When orthorhombic Y2IrB6 (Pbam, No. 55) is calculated with DFT (r2SCAN), the permittivity at 633 nm (ε1) is 10 and the permittivity at 633 nm (ε2) is 14.